First-principles data

crystal, system, method, remark, result
"cerium-doped o-Hf0.5Zr0.5O2 (Pbcn), dopant content 6.25% of cation sites", "coherent with the (001) plane of the polar phase at -1% biaxial strain, in its own most stable orientation, one SQS supercell (Hf15Zr15Ce2O64)", r2SCAN+rVV10, -, effective CN of Ce 5.8; average bond length of Ce 2.237 angstrom; effective CN of Hf 5.8; average bond length of Hf 2.086 angstrom; effective CN of Zr 5.8; average bond length of Zr 2.097 angstrom
Ce-doped tetragonal ZrO2 (P42/nmc) with 6.25% of the cation sites substituted, "coherent with the (001) plane of the polar phase at +2% biaxial strain, in its own most stable orientation, one SQS supercell (Zr30Ce2O64)", r2SCAN+rVV10, "the tetragonal cell is distorted, and is tetragonal only on average", effective CN of Ce 6.6; average bond length of Ce 2.258 angstrom; effective CN of Zr 6.4; average bond length of Zr 2.137 angstrom; effective CN of O 3.3; average bond length of O 2.146 angstrom